Formula & Space group & System & Method & Remark & Result \\
\hline
CuGa$_{2}$AsSe$_{2}$ & I$\bar{4}$m2 & vanadium replacing copper & r2SCAN with HSE06 band edges & further charges may be stable & zero phonon line (electron capture at charge +2) 0.70 eV; relaxation energy (electron capture at charge +2) 0.24 eV; mean phonon energy (electron capture at charge +2) 19 meV; lower bound on the Huang Rhys factor (electron capture at charge +2) 12.7; classical barrier to nonradiative capture (electron capture at charge +2) 0.21 eV; emission peak if radiative (electron capture at charge +2) 0.45 eV \\
monoclinic BrGaPo & P2$_{1}$/c & missing Po atom (V$_{\mathrm{Po}}$), in the growth limit that most favours this defect & r2SCAN+rVV10 with HSE06 band edges & further charges may be stable & formation energy with Fermi level at valence band top (charge +2) 0.27 eV; formation energy with Fermi level at valence band top (charge 0) 1.50 eV; formation energy with Fermi level at valence band top (charge -2) 4.98 eV \\
rhombohedral Cr$_{3}$NiO$_{24}$S$_{6}$ (10-11) & R3 & terminated by 2 O over SO and, on the other side, terminated by O over CrO & r2SCAN & - & mean surface energy 0.79 J/m²; mean tensile surface stress averaged over directions -0.5 N/m \\
HfZrN2 & P63/mmc & (10-10) surface, ending in Zr (out of ZrN2) over 2 N (out of ZrN2) and 2 Hf & r2SCAN & - & surface energy 2.19 J/m² \\
orthorhombic MgN$_{4}$Ti$_{3}$ (010) & Cmmm & terminated by Ti$_{2}$N$_{2}$ over MgTiN$_{2}$ & r2SCAN & - & work function 2.90 eV \\
tetragonal AlFe$_{6}$Si (001) & P4/mmm & terminated by FeSi over 2 Fe & r2SCAN & - & work function 4.56 eV \\
TbHo3S6 & P21/m & Zr on Tb's site & r2SCAN with HSE06 band edges & further charges may be stable; 4f levels left out & transition level above valence band (+1/0) 1.49 eV; transition level below conduction band (+1/0) 0.40 eV \\
orthorhombic Cu$_{3}$Ge & - & dilute P solute & r2SCAN & it replaces Ge & heat of solution at saturation 0.47 eV; change of volume -1.9 Å³ per solute atom \\
monoclinic Ag$_{2}$O$_{3}$S (001) & P2$_{1}$/c & terminated by O over Ag, from the bulk band edges & HSE06 & - & ionization energy 6.82 eV \\
monoclinic BiI$_{5}$Sr$_{4}$ & C2/m & substitutional Fe on the Sr site (Fe$_{\mathrm{Sr}}$), 4i position, fractional coordinates 0.5, 0, 0.76 & r2SCAN+rVV10 with HSE06 band edges & - & unpaired electrons (charge 0) 4; unpaired electrons (charge -1) 3 \\
titanite-type CaGe$_{2}$O$_{5}$ & C2/c & substitutional N on the O site (N$_{\mathrm{O}}$), Wyckoff site 8f, x = 0.19, y = 0.44, z = 0.93 & r2SCAN with HSE06 band edges & - & transition level above valence band (+3/+2) 0.55 eV; transition level below conduction band (+3/+2) 4.07 eV; transition level above valence band (0/-1) 2.12 eV; transition level below conduction band (0/-1) 2.51 eV \\
BaSrZn2O2Se2 & P3m1 & N on Se's site, site 1b at 1/3 2/3 0.21, in the growth that favours it most & r2SCAN with HSE06 band edges & - & formation energy with Fermi level at valence band top (charge +1) 3.08 eV; formation energy with Fermi level at valence band top (charge 0) 2.89 eV; formation energy with Fermi level at valence band top (charge -1) 3.95 eV \\
diamond cubic Si & Fd-3m & Sn–Zn defect pair (Sn$_{\mathrm{Si}}$–Zn$_{\mathrm{Si}}$) & r2SCAN & - & binding energy (positive if they attract) (Sn_Si(0) + Zn_Si(0) → Sn_Si–Zn_Si(0)) 0.36 eV; binding energy (positive if they attract) (Sn_Si(0) + Zn_Si(-1) → Sn_Si–Zn_Si(-1)) 0.28 eV; binding energy (positive if they attract) (Sn_Si(0) + Zn_Si(-2) → Sn_Si–Zn_Si(-2)) 0.01 eV \\
rock-salt PbSe (210) & Fm-3m & terminated by half a layer of PbSe over PbSe, from the bulk band edges & r2SCAN+rVV10 & - & ionization energy 4.51 eV \\
orthorhombic CsLiO$_{4}$S & Pnma & substitutional Zn on the Li site (Zn$_{\mathrm{Li}}$) & HSE06 & The perfect crystal gains by a distortion that a defect or a carrier set off in another calculation, so it is probably unstable at 0 K, and these numbers are for the undistorted form & transition level above valence band (+1/-1) 4.98 eV; transition level below conduction band (+1/-1) 2.15 eV \\
triclinic Ba$_{3}$Mo$_{2}$O$_{18}$P$_{4}$ (01-1) & P-1 & terminated by O (out of BaO$_{2}$P) over O, BaOP (out of BaO$_{2}$P) and 2 O, from the bulk band edges & HSE06 & - & electron affinity 3.87 eV \\